Simulation summary

| Compound | System | Functional | Remark | Result |
|---|---|---|---|---|
| 180° domain wall on (010) in polar orthorhombic (Pca21) HfO$_2$ | with the tetragonal pattern reversed and the polar layers shifted by half a cell | LDA on r2SCAN+rVV10 geometries | not checked against measurements; the cell's two walls differ; a lower form on the path isn't counted | domain-wall energy 356.8 mJ/m²; rigid-wall hopping barrier for one step, O staying in its cation tetrahedron 364.3 mJ/m² |
| wurtzite CdS | chromium interstitial, in the growth that favours it most, with chemical potentials relative to the elements of -0.45 eV for Cr | r2SCAN+rVV10 with HSE06 band edges | a lower state may be missing; an unsure finite-size correction; not checked against measurements | E$_{form}$ at the VBM (q = +3) -1.16 eV |
| bare wurtzite ZnO(10-10) | reaction Zn(hfac)* + Hhfac(g) → Zn(hfac)2* + H* (on O) at a top Zn atom (originally bonded to 3 O), 1.34 nm² cell | r2SCAN+rVV10 | not checked against measurements; a state may be metastable; crowded by its periodic images | reaction energy ΔE for taking up the ligand -1.81 eV |
| bare Ru(0001) slab | reaction [C2H3O2]* + HfCp(OMe)3 → OMe* + [C2H3O2]Hf(C5H5)(OMe)2* (HfCp(OMe)3 = (cyclopentadienyl)trimethoxohafnium) at a full inhibitor layer of acetic acid (bound by AcOH → C2H3O2* + ½ H2; 7.6 per nm²), 1.57 nm² cell, gas at 10 Pa | transition-state theory on rev-vdW-DF2//r2SCAN+rVV10 | not checked against measurements; from a constrained structure, not a true saddle; its electronic state is in doubt; with estimated vibrations | log10 of the rate constant from the adsorbed state in s⁻¹ at 250 °C -42.1 |
| amorphous phase of In-Ga-Zn-O with 1:2:1 cation stoichiometry | O atom (neighbours Ga at 1.93 Å (which has 4 O), Ga at 2.09 Å (6 O), In at 2.14 Å (6 O), In at 2.33 Å (6 O)), defect-free, quenched sample 3, 1 eV broadening, energy scale calibrated to ZnO's measured peak | r2SCAN with a full core hole | such values missed their lab check; a learned potential made the glass | oxygen K-edge photoabsorption onset (defined by σ reaching 0.25 Mb) 532.25 eV; centroid energy of the O K-edge absorption spectrum between 528 and 548 eV 538.46 eV; energy of the 1st of 2 peaks in the oxygen K-edge X-ray absorption spectrum 534.4 eV; O K-edge absorption peak energy (2nd of 2 peaks) 539.7 eV |
| Ge(100)-2×1:H, with a single H on every dimer atom | PH3 adsorbed, 1.28 nm² cell, gas at 10 Pa | transition-state theory on r2SCAN+rVV10 | not checked against measurements | log10 θ$_{eq}$ of the intact molecule at 250 °C, neglecting reactions -8.6 |
| Y dopant on the Hf site at the 180° (010) domain wall in orthorhombic Pca2_1 Hf$_{0.5}$Zr$_{0.5}$O$_2$ | with the tetragonal pattern reversed and the polar layers in register, which is locally Pbca, cations ordered in planes that alternate along c, charge -1, defect at (0, 0, 0) of the non-polar parent's cell, one defect per 53 Å² of wall, wall moving with oxygen crossing the cation plane | HSE06 on r2SCAN+rVV10 geometries | not checked against measurements; uncorrected for its images' field, which can attract the wall | migration barrier for the domain-wall step through the defect, easier direction 0.966 eV; energy barrier for the domain wall to step through the defect in the harder direction 0.992 eV; largest overall uphill energy for the domain wall to get past the defect, easier of the two directions 0.966 eV; overall activation energy for the domain wall to cross the defect, harder direction 0.992 eV |
| gas-phase ion-pair formation e⁻ + TiCp2Me2 → TiCp2Me⁺ + CH3⁻ + e⁻ | - | PBE0-D3(BJ)//ωB97X-D3(BJ) | not checked against measurements | 0 K thermochemical threshold energy 7.97 eV |
| amorphous In2O3 | O atom (neighbours In at 2.09 Å (which has 5 O), In at 2.12 Å (5 O), In at 2.21 Å (6 O)), defect-free, quenched sample 3, 1 eV broadening, energy scale calibrated to ZnO's measured peak | LAK with a full core hole on r2SCAN geometries | not checked against measurements; a learned potential made the glass | absolute height of the 1st of 2 peaks in the oxygen K-edge absorption spectrum 0.92 Mb; O K-edge XAS intensity at the top of peak 2 of 2 (as a cross section) 0.81 Mb |
| InGaZnO$_4$ in the amorphous phase | O atom (neighbours Ga at 1.85 Å (which has 5 O), Ga at 1.89 Å (5 O), Zn at 1.92 Å (5 O); 3.03 Å from the defect) at an O vacancy holding two H (charge 0; as two H on metals; the missing O was bonded to 1 Ga and 2 Zn; nearest metals Zn at 1.5 Å, Zn at 2.7 Å, Zn at 2.8 Å, Zn at 3.5 Å and Ga at 3.5 Å) | r2SCAN ΔSCF | not checked against measurements; a learned potential made the glass; the structure isn't a minimum in HSE06; includes a lasting rearrangement of the glass | oxygen 1s core-level binding energy minus its mean value in the film without defects -0.29 eV |
| alpha-O$_2$Te | sodium interstitial, with the pure elements as reservoirs | rev-vdW-DF2 with HSE06 band edges | a lower state may be missing; not checked against measurements | ΔH$_f$ (E$_F$ = E$_{VBM}$ + E$_g$/2) -0.78 eV; thermodynamically stable charge state at E$_F$ = E$_{VBM}$ + E$_g$/2 1 e |
| AlSb | titanium incorporated on the aluminum sublattice | r2SCAN+rVV10 | the spin is unsure | unpaired electron count at charge +1 0.0; unpaired electron count at charge 0 1; unpaired electron count at charge -1 2; μ_Ti in the PAW sphere at defect charge state q = 0 0.95 Bohr magnetons; μ_Ti in the PAW sphere at defect charge state q = -1 1.50 Bohr magnetons |